Calculated properties

Task: estimate the DFT (r2SCAN) result for Cs2CrTe3O12 (R-3m).
Answer: per-atom electron population of the occupied Te(5p) states 1.3, VBM-referenced center of mass of the occupied Te 5p partial DOS -6.63 eV, per-atom electron population of the occupied O(2p) states 5.0 and VBM-referenced center of mass of the occupied O 2p partial DOS -3.31 eV

Task: estimate the r2SCAN+rVV10 result for C12H18ClNO2 (P21).
Answer: per-atom electron population of the occupied N(2p) states 3.9, VBM-referenced center of mass of the occupied N 2p partial DOS -7.34 eV, per-atom electron population of the occupied Cl(3p) states 5.7 and VBM-referenced center of mass of the occupied Cl 3p partial DOS -0.64 eV

Q: What does DFT (r2SCAN) give for AuSb<sub>2</sub>U (P4/nmm)?
A: The per-atom electron population of the occupied U(6d) states is 2.7, the occupied U 6d band center relative to the Fermi level is -3.48 eV, the per-atom electron population of the occupied U(5f) states is 3.1, the occupied U 5f band center relative to the Fermi level is -0.65 eV, the per-atom electron population of the occupied Au(5d) states is 9.7 and the occupied Au 5d band center relative to the Fermi level is -4.98 eV.

Task: estimate the DFT (r2SCAN) result for La<sub>3</sub>LiS<sub>7</sub>Si (P6<sub>3</sub>).
Answer: per-atom electron population of the occupied La(5d) states 1.7, per-atom electron population of the occupied La(4f) states 0.2, VBM-referenced center of mass of the occupied La 4f partial DOS -1.35 eV, per-atom electron population of the occupied Si(3p) states 2.2, per-atom electron population of the occupied S(3p) states 4.8 and VBM-referenced center of mass of the occupied S 3p partial DOS -1.99 eV

Q: What does r2SCAN+U give for O<sub>8</sub>PuTh<sub>3</sub> (R-3m)?
A: The per-atom electron population of the occupied Th(6d) states is 1.3, the VBM-referenced center of mass of the occupied Th 6d partial DOS is -3.29 eV, the per-atom electron population of the occupied Th(5f) states is 0.6, the VBM-referenced center of mass of the occupied Th 5f partial DOS is -1.98 eV, the per-atom electron population of the occupied Pu(6d) states is 1.3 and the VBM-referenced center of mass of the occupied Pu 6d partial DOS is -3.23 eV.

Q: What does r2SCAN+rVV10 give for CuHfInSeTe<sub>2</sub> (Cmcm)?
A: The per-atom electron population of the occupied Cu(3d) states is 9.7, the VBM-referenced center of mass of the occupied Cu 3d partial DOS is -2.87 eV, the per-atom electron population of the occupied In(5s) states is 1.8, the VBM-referenced center of mass of the occupied In 5s partial DOS is -3.85 eV, the per-atom electron population of the occupied In(5p) states is 1.1 and the per-atom electron population of the occupied Hf(5d) states is 2.9.

Task: estimate the DFT (r2SCAN) result for CaCu3O(PO4)3 (P21/m).
Answer: per-atom electron population of the occupied Cu(3d) states 9.0, VBM-referenced center of mass of the occupied Cu 3d partial DOS -3.05 eV, per-atom electron population of the occupied P(3p) states 1.0, VBM-referenced center of mass of the occupied P 3p partial DOS -5.44 eV, per-atom electron population of the occupied O(2p) states 5.0 and VBM-referenced center of mass of the occupied O 2p partial DOS -3.32 eV

Task: estimate the DFT (r2SCAN) result for LaCu2Ag (Cmcm).
Answer: per-atom electron population of the occupied La(5d) states 2.3, occupied La 5d band center relative to the Fermi level -2.33 eV, per-atom electron population of the occupied La(4f) states 0.2, occupied La 4f band center relative to the Fermi level -2.00 eV, per-atom electron population of the occupied Cu(3d) states 9.7 and occupied Cu 3d band center relative to the Fermi level -3.11 eV

Task: estimate the r2SCAN+rVV10 result for UTeCl9 (P-1).
Answer: per-atom electron population of the occupied Cl(3p) states 5.2 and VBM-referenced center of mass of the occupied Cl 3p partial DOS -2.39 eV

Q: What does DFT (r2SCAN) give for ordered In<sub>0.25</sub>Al<sub>0.75</sub>N (Cm)?
A: The per-atom electron population of the occupied N(2p) states is 4.5 and the VBM-referenced center of mass of the occupied N 2p partial DOS is -2.56 eV.

Task: estimate the DFT (r2SCAN) result for CsO<sub>8</sub>Se<sub>2</sub>Tl (R-3).
Answer: per-atom electron population of the occupied Se(4p) states 1.4, VBM-referenced center of mass of the occupied Se 4p partial DOS -4.92 eV, per-atom electron population of the occupied O(2p) states 4.9 and VBM-referenced center of mass of the occupied O 2p partial DOS -1.91 eV

Q: What does DFT (r2SCAN) give for AsF<sub>6</sub>NaTl<sub>2</sub> (Fm-3m)?
A: The per-atom electron population of the occupied As(4p) states is 1.2, the VBM-referenced center of mass of the occupied As 4p partial DOS is -5.51 eV, the per-atom electron population of the occupied F(2p) states is 5.6 and the VBM-referenced center of mass of the occupied F 2p partial DOS is -3.61 eV.